{"formula": "substitutional N on an O site with added H near the amorphous Al2O3/amorphous In3GaZn2O8 interface", "case": "at a depth of 6.9 Å in amorphous In3GaZn2O8 from interface 1", "xc": "HSE06", "remark": "one site in one model; includes a wider rearrangement of the stack; an unsure charge correction; its depth differs with its charge; not checked against measurements", "binding energy (positive if bound) relative to interstitial H 5.3 Å into the amorphous In3GaZn2O8 (Fermi level at the VBM of amorphous In3GaZn2O8) [eV]": -0.27, "binding energy (positive if bound) relative to interstitial H 5.3 Å into the amorphous In3GaZn2O8 (Fermi level at mid-gap of amorphous In3GaZn2O8) [eV]": -0.27}